DFT results

compound & symmetry & functional & absorption of a small sphere in water (400 to 700 nm) [μm²/μm³] & absorption of a small sphere in water (700 to 1350 nm) [μm²/μm³] \\
\hline
Mg4 Zn3 & R-3, #148 & DFT-r2SCAN & 6.8 & 1.1 \\
Sn3 Ti2 & Cmce, #64 & DFT-r2SCAN & 12 & 4.1 \\
Al3 Au1 Ni1 Pd1 Zr3 & P-6, #174 & DFT-r2SCAN & 15 & 4.7 \\
Cu2 In5 La1 & Immm, #71 & DFT-r2SCAN & 11 & 3.3 \\
Fe1 In1 Pd6 & P4/mmm, #123 & DFT-r2SCAN & 14 & 3.8 \\
Zr3Co2Pd & P4/mmm & DFT-r2SCAN & 15 & 6.5 \\
Ir1 La3 Pd2 Sn3 & P-62m, #189 & DFT-r2SCAN & 12 & 3.5 \\
TbP & Fm-3m & DFT-r2SCAN & 12 & 5.1 \\
La2Cu2Ga & Cmmm & DFT-r2SCAN & 20 & 5.7 \\
Al2 Ba1 Ge2 La1 & P-3m1, #164 & DFT-r2SCAN & 14 & 7.6 \\
Ge2 Mn1 Ni3 & P6$_{3}$/mmc, #194 & DFT-r2SCAN & 17 & 5.1 \\
Pd2 Ti1 Zr3 & P4mm, #99 & DFT-r2SCAN & 14 & 3.6 \\
La1 Rh2 Y1 & Amm2, #38 & DFT-r2SCAN & 13 & 3.7 \\
Cu1 Ni1 Ru1 Si1 & F-43m, #216 & DFT-r2SCAN & 17 & 5.1 \\
Nb1 Ta1 Zr1 & I4mm, #107 & DFT-r2SCAN & 16 & 4.0 \\
Ag3 Ga7 Mg1 & P3m1, #156 & DFT-r2SCAN & 5.9 & 1.7 \\